First-principles data

formula & symmetry & case & method & remark & result \\
\hline
3C-SiC & No. 216 & Cu incorporated on the Si sublattice, lowest-energy configuration for each charge state & hybrid DFT (HSE06) & the spin is unsure; not checked against measurements & relaxation volume in charge state -1 with the Fermi level at the valence band maximum 3.9 Å3; relaxation volume for q = -1, E$_{F}$ at the CBM 4.3 Å3; dE_f/dε_∥ ((001) biaxial strain, tension positive, charge state -1, E$_{F}$ = E$_{VBM}$) -74 meV/%; minimum ∂E$_{form}$/∂ε over orientations, uniaxial tension along [110] with lateral relaxation, charge state -1, Fermi level at E$_{v}$ -63 meV/%; upper limit over orientations of the formation energy vs. tensile strain slope, uniaxial stress along [110], charge -1, Fermi energy at the valence band edge -15 meV/% \\
zinc-blende SiGe & - & Ni at an interstitial site, ordered alloy, lowest-energy configuration along the migration path & DFT (r2SCAN) & not checked against measurements & relaxation volume in charge state 0 5.7 Å3 \\
β-Ga$_{2}$O$_{3}$ & - & Mn at an interstitial site, in the lowest-lying minimum on its diffusion path & DFT (PBEsol) & a rival form or path lies close; not checked against measurements & relaxation volume in charge state +3 with the Fermi level at the valence band maximum 16.1 Å3; relaxation volume for q = +3, E$_{F}$ at the CBM 38.0 Å3 \\
zinc-blende GaAs & F-43m & Sn on Ga's site next to a vacancy of Ga, in the lowest form on its migration path & DFT (PBEsol) & a rival form or path lies close; the same calculation in r2SCAN missed its lab check & relaxation volume in charge state -2 with the Fermi level at the valence band maximum -10.4 Å3; relaxation volume for q = -2, E$_{F}$ at the CBM -44.6 Å3 \\